DFT results

formula; symmetry; case; theory; remark; result
antipolar orthorhombic (Pbca) HfO2; -; clamped to the polar phase's (111) plane at 0% biaxial strain, in its own lowest orientation; r2SCAN+rVV10; not checked against measurements; "min(a_pc, b_pc, c_pc) 5.001 Å; intermediate axis length of the pseudocubic unit cell 5.047 Å; maximum pseudocubic lattice parameter 5.224 Å"
amorphous InGaZnO4 quenched at 270 K/ps; -; "In atom (bonded to 5 O; 3.58 Å from the defect) at an O vacancy holding one H (charge -1; as H on metal; the missing O was bonded to 2 In and 1 Ga; nearest metals In at 1.8 Å, Ga at 2.1 Å, In at 2.4 Å, In at 3.5 Å and Ga at 3.5 Å)"; LAK on r2SCAN geometries; "such values missed their lab check, which had only other elements; a learned potential made the glass; it may ionize in a larger cell; metals trap two of the electrons, and in HSE06 such forms are almost never as stable as charge +1"; indium-115 quadrupolar coupling C_Q 209 MHz
bare Ru(0001); -; "C atom (in C13H17HfO; bonded to H, 2 C and Hf; one of 6 alike) of reacted Hf(MeCp)2Me(OMe) (split into C13H17HfO (on Ru) and CH3 (on Ru)), coverage 0.63 per nm²"; PBEsol ΔSCF on r2SCAN+rVV10 geometries; "its lab check passed, but had no case like this; other products may be lower; a charge-transfer final state, so the main line may lie higher"; binding energy of the C 1s photoemission line (zero at the Fermi level, calibrated using one measured line) 284.68 eV
densified amorphous SiO2; -; one NO molecule, at one cell's bottleneck, in a ring of 9 Si and 9 O atoms, centred 2.04 Å from the nearest atom of the undisturbed glass, closest contact N to O 2.23 Å; transition-state theory on r2SCAN+rVV10; "not checked against measurements; the glass is a bond-switching model; the search can miss sites where the gas takes an electron or reacts; uncertain by an order of magnitude or more; a real film may be far more permeable"; "log10 of that cell's dilute-gas permeability in mol/(m s Pa) at 25 °C -41.7; log10 of that cell's dilute-gas permeability in mol/(m s Pa) at 200 °C -32.1; log10 of that cell's dilute-gas permeability in mol/(m s Pa) at 400 °C -27.2; log10 of that cell's dilute-gas permeability in mol/(m s Pa) at 900 °C -22.1"
first transition state in the aqueous oxidation of the Si-Si bond of Si(OH)-Si under the dimer of a nine-atom cage cut from Si(100) and capped with H (a cluster model of silicon) by peracetic acid; -; "3 further explicit waters, etchant at 1 mol/L, multistep oxidation; at this point: Si-O forms and 2 H transfers"; B3LYP-D4/C-PCM; -; "interatomic distance r(Si-Si) for the bond to the departing group 2.390 Å; abs(ν_imag) 487 cm-1; interatomic distance r(Si-O) for the developing bond 1.953 Å; angle of the bond being formed to the leaving-group bond 81 °"
single Lu adatom on L12-Al3Lu(100) with mixed Al/Lu termination; -; bulk-truncated surface, most stable termination; DFT (PBEsol); not checked against measurements; effective formation energy, measured from the perfectly stoichiometric bulk crystal at 300 °C 2.76 eV
NiAl; Pm-3m, no. 221; Hf dopant on a Ni site; RPBE; not checked against measurements; "E_f − E_f,min for Hf sites, Ni-rich limit bounded by zero native defect formation energy 2.78 eV; E_f − E_f,min for Hf sites, Al-rich limit bounded by zero native defect formation energy 0.96 eV; formation energy relative to the most stable Hf site, at the midpoint of the chemical potential range 1.87 eV"
(Ca, Ta)-codoped w-GaN with Ca on 16.7% and Ta on 8.33% of cation sites; -; zero stress, one Ga36Ca8Ta4N48 special quasirandom structure (SQS), single-domain; DFT (PBEsol); the same calculation in r2SCAN+rVV10 missed its lab check; "piezoelectric coefficient d33 7.1 pm/V; piezoelectric coefficient d31 -3.2 pm/V; piezoelectric coefficient d15 -4.8 pm/V; d33,f with in-plane substrate clamping, along c 4.40 pm/V"